| Crystal | Theory | Formation energy per atom [eV atom⁻¹] |
|---|---|---|
| B19 TiPd | HSE06 hybrid DFT | -0.6 |